{"formula": "Hf3GeO8", "sg": "Cmmm", "case": "at 9 GPa", "xc": "GGA-PBEsol", "atomic volume [Å³ per atom]": 9.9}